Calculated properties

At the r²SCAN+rVV10 level, the reaction CH3* → CH2* + H* (decomposition of an adsorbed fragment; the group's H moves to a surface C atom that is bonded to its site) at two bonded surface atoms (C-CH3 and bare C) on otherwise hydrogen-covered diamond (110) surface (1.07 nm² supercell) shows a length of the newly formed H–C bond in the product of 1.09 Å.